compound, case, theory, remark, result
MoCl4(a) → MoCl3(a) + Cl(a) on the Mo(110) surface with a preadsorbed oxygen density of 10.7 atoms/nm², surface cell area 1.12 nm², harmonic transition-state theory on RPBE//rev-vdW-DF2, "it may split as it lands; a ligand has nearly left the adsorbed molecule; the layer has a lower arrangement that the search missed; may be too fast, as any rise to the separated fragments isn't counted", log10 of the forward rate constant in s⁻¹ (200 °C) 11.9; log10 of the forward rate constant in s⁻¹ (300 °C) 12.0; log10 of the forward rate constant in s⁻¹ (400 °C) 12.1
cyclo[C(C(CH2)(CH3))CHCHC(CH2)CHCH](ads) → cyclo[C(C(CH)(CH3))CHCHC(CH2)CHCH](ads) + H(ads) on Ru(0001), -, harmonic transition-state theory on RPBE//rev-vdW-DF2, -, "log10 of the forward rate constant in s⁻¹ (200 °C) 8.9; log10 of the forward rate constant in s⁻¹ (300 °C) 9.6; log10 of the forward rate constant in s⁻¹ (400 °C) 10.2; log10 of the backward rate constant in s⁻¹ (300 °C, per site at unit coverages) 6.7"
reaction Si(CH3)(N(C(CH3)(NCH(CH3)2))(CH(CH3)2))* → iPr-amd* + SiCH3* on Co(0001), "iPr-amd: N,N'-diisopropylacetamidinate", harmonic transition-state theory on optB88-vdW//rev-vdW-DF2, the same calculation in rev-vdW-DF2 missed its lab check on barriers, "log10 of the forward rate constant in s⁻¹ (200 °C) 9.5; log10 of the forward rate constant in s⁻¹ (300 °C) 10.0; log10 of the forward rate constant in s⁻¹ (400 °C) 10.4; log10 of the backward rate constant in s⁻¹ (300 °C, per site at unit coverages) 7.5"
breakdown of Al(CH2CHCH2)(C2H5)2 already adsorbed on Al/Ir-terminated IrAl(110) into Al(CH2CHCH2)(C2H5)* and C2H5*, -, harmonic transition-state theory on r2SCAN+rVV10//rev-vdW-DF2, the same calculation in rev-vdW-DF2 missed its lab check on barriers, "log10 of the forward rate constant in s⁻¹ (200 °C) 11.3; log10 of the forward rate constant in s⁻¹ (300 °C) 11.6; log10 of the forward rate constant in s⁻¹ (400 °C) 11.8; log10 of the backward rate constant in s⁻¹ (300 °C, per site at unit coverages) 8.0; log10 of the reaction probability per collision from the gas (300 °C) 0.0"
the reaction CH2COH* → CHCOH* + H* on Rh(111), -, harmonic transition-state theory on RPBE//rev-vdW-DF2, -, "log10 of the forward rate constant in s⁻¹ (200 °C) 10.5; log10 of the forward rate constant in s⁻¹ (300 °C) 11.0; log10 of the forward rate constant in s⁻¹ (400 °C) 11.3; log10 of the backward rate constant in s⁻¹ (300 °C, per site at unit coverages) 7.2"
AlH2(Me-amd)* decomposition to AlH2* and Me-amd* on Ir(111), "Me-amd: N,N'-dimethylacetamidinate", harmonic transition-state theory on rev-vdW-DF2, this method missed its lab check on barriers; a bond is so stretched that an adsorbate may be little more than its pieces, "log10 of the forward rate constant in s⁻¹ (200 °C) 3.0; log10 of the forward rate constant in s⁻¹ (300 °C) 4.1; log10 of the forward rate constant in s⁻¹ (400 °C) 5.0; log10 of the backward rate constant in s⁻¹ (300 °C, per site at unit coverages) 9.9"
"decomposition SiHCl* → SiH* + Cl* over Si-terminated IrSi(011), indexed with b < a < c", -, harmonic transition-state theory on rev-vdW-DF2, "this method missed its lab check on barriers; no saddle, as the path falls straight to the products", "log10 of the forward rate constant in s⁻¹ (200 °C) 9.7; log10 of the forward rate constant in s⁻¹ (300 °C) 10.2; log10 of the forward rate constant in s⁻¹ (400 °C) 10.6; log10 of the backward rate constant in s⁻¹ (300 °C, per site at unit coverages) 10.0"
the reaction Al(CH3CH(CH2)CH3)3Cl* + Ta(CH3)3Cl* → Al(CH3CH(CH2)CH3)2Cl* + Ta(CH3CH(CH2)CH3)(CH3)3Cl* on Al-terminated Al3Ta(110), -, harmonic transition-state theory on rev-vdW-DF2, this method missed its lab check on barriers, "log10 of the forward rate constant in s⁻¹ (200 °C, per site at unit coverages) -15.5; log10 of the forward rate constant in s⁻¹ (300 °C, per site at unit coverages) -10.7; log10 of the forward rate constant in s⁻¹ (400 °C, per site at unit coverages) -7.4"
reaction cyclo[CCHCHCHCH]* → CHCHCHCHC* on Si-terminated tetragonal MoSi2(112), -, harmonic transition-state theory on optB88-vdW//rev-vdW-DF2, "the same calculation in rev-vdW-DF2 missed its lab check on barriers; the barrier may be too low, as DFT didn't follow the whole path", log10 of the forward rate constant in s⁻¹ (200 °C) 4.8; log10 of the forward rate constant in s⁻¹ (300 °C) 6.2; log10 of the forward rate constant in s⁻¹ (400 °C) 7.2
breakdown of CH2NH already adsorbed on Al/Rh-terminated RhAl(110) into CH2* and NH*, -, harmonic transition-state theory on RPBE//rev-vdW-DF2, -, "log10 of the forward rate constant in s⁻¹ (200 °C) 2.9; log10 of the forward rate constant in s⁻¹ (300 °C) 4.8; log10 of the forward rate constant in s⁻¹ (400 °C) 6.1; log10 of the backward rate constant in s⁻¹ (300 °C, per site at unit coverages) 3.8; log10 of the reaction probability per collision from the gas (300 °C) -8.8"
reaction Al(CH3CH(CH2)CH3)3F* → Al(CH3CH(CH2)CH3)2F* + CH3CH(CH2)CH3* on Al-terminated γ-TiAl(110), -, harmonic transition-state theory on r2SCAN+rVV10//rev-vdW-DF2, the same calculation in rev-vdW-DF2 missed its lab check on barriers; the slab's lower magnetic state isn't used, "log10 of the forward rate constant in s⁻¹ (200 °C) 3.8; log10 of the forward rate constant in s⁻¹ (300 °C) 5.5; log10 of the forward rate constant in s⁻¹ (400 °C) 6.7; log10 of the backward rate constant in s⁻¹ (300 °C, per site at unit coverages) 3.5"
the reaction SiH3Br* → SiH2Br* + H* on Si-terminated Mo3Si(110), -, harmonic transition-state theory on RPBE//rev-vdW-DF2, it probably has a faster way to split, log10 of the forward rate constant in s⁻¹ (200 °C) 10.4; log10 of the forward rate constant in s⁻¹ (300 °C) 10.9; log10 of the forward rate constant in s⁻¹ (400 °C) 11.3; log10 of the reaction probability per collision from the gas (300 °C) 0.0
the reaction SiCH3* + H* → CH4* + Si* on Si-terminated CoSi2(111), -, harmonic transition-state theory on rev-vdW-DF2, this method missed its lab check on barriers, "log10 of the forward rate constant in s⁻¹ (200 °C, per site at unit coverages) -11.7; log10 of the forward rate constant in s⁻¹ (300 °C, per site at unit coverages) -7.3; log10 of the forward rate constant in s⁻¹ (400 °C, per site at unit coverages) -4.3; log10 of the backward rate constant in s⁻¹ (300 °C, per site at unit coverages) -5.5"
CNH2* → NH2* + C* on Si-terminated PtSi(011) (b < a < c setting), -, harmonic transition-state theory on optB88-vdW//rev-vdW-DF2, the same calculation in rev-vdW-DF2 missed its lab check on barriers; the surface itself rearranges; a much lower path may exist, "log10 of the forward rate constant in s⁻¹ (200 °C) -5.0; log10 of the forward rate constant in s⁻¹ (300 °C) -1.9; log10 of the forward rate constant in s⁻¹ (400 °C) 0.3; log10 of the backward rate constant in s⁻¹ (300 °C, per site at unit coverages) -1.0"
reaction Cu(iPr-amd)* → Cu(CH3CH(CH2)NC(CH3)NCH(CH3)CH3)* + H* on Al-terminated θ-CuAl2(001) precovered with 15.9 Al per nm², "1.83 nm² cell, iPr-amd: N,N'-diisopropylacetamidinate", harmonic transition-state theory on r2SCAN+rVV10//rev-vdW-DF2, "the same calculation in rev-vdW-DF2 missed its lab check on clean surfaces' barriers; may be too fast, as any rise to the separated fragments isn't counted", log10 of the forward rate constant in s⁻¹ (200 °C) -6.1; log10 of the forward rate constant in s⁻¹ (300 °C) -2.8; log10 of the forward rate constant in s⁻¹ (400 °C) -0.5; log10 of the reaction probability per collision from the gas (300 °C) 0.0